Simulation summary

* Y6Si2SbSe3 [C2/m]: r2SCAN+rVV10 width of hyperbolic range 0.00 eV, mean interband ε2 from 800 to 2500 nm 5.1
* Zr2Ni6Ga [P-3m1]: DFT (r2SCAN) width of hyperbolic range 0.00 eV, mean interband ε2 from 800 to 2500 nm 45
* BaIr2In3 [Cmcm]: DFT (r2SCAN) width of hyperbolic range 0.00 eV, mean interband ε2 from 800 to 2500 nm 38
* Sn4P3 (tetratin triphosphide) [R-3m]: DFT (r2SCAN) width of hyperbolic range 0.00 eV, mean interband ε2 from 800 to 2500 nm 27
* BaCaNiZn [R3m]: r2SCAN+rVV10 width of hyperbolic range 0.00 eV, mean interband ε2 from 800 to 2500 nm 36
* Ca5Cu2Cd [I4/mcm]: DFT (r2SCAN) width of hyperbolic range 0.00 eV, mean interband ε2 from 800 to 2500 nm 35
* Mg3Pd2Sn3 [Cmcm]: DFT (r2SCAN) width of hyperbolic range 0.00 eV, mean interband ε2 from 800 to 2500 nm 31
* AgGaAl [C2/m]: DFT (r2SCAN) width of hyperbolic range 0.00 eV, mean interband ε2 from 800 to 2500 nm 53
* Y2Ga3Sn3 [Pmmm]: DFT (r2SCAN) width of hyperbolic range 0.00 eV, mean interband ε2 from 800 to 2500 nm 53
* LaIrGa4 [Cmcm]: DFT (r2SCAN) width of hyperbolic range 0.00 eV, mean interband ε2 from 800 to 2500 nm 44
* AgZn2Ga8 [C2/m]: DFT (r2SCAN) width of hyperbolic range 0.00 eV, mean interband ε2 from 800 to 2500 nm 77
* LaIn [Cmcm]: DFT (r2SCAN) width of hyperbolic range 0.00 eV, mean interband ε2 from 800 to 2500 nm 42
* La5SnTe4 [I4/m]: r2SCAN+rVV10 width of hyperbolic range 0.00 eV, mean interband ε2 from 800 to 2500 nm 3.3
* Fe3Co4Zn [P4/mmm]: DFT (r2SCAN) width of hyperbolic range 0.00 eV, mean interband ε2 from 800 to 2500 nm 19
* ScAg2Zn2 [Cm]: DFT (r2SCAN) width of hyperbolic range 0.00 eV, mean interband ε2 from 800 to 2500 nm 29
* YMg3Ag [P21/m]: DFT (r2SCAN) width of hyperbolic range 0.00 eV, mean interband ε2 from 800 to 2500 nm 49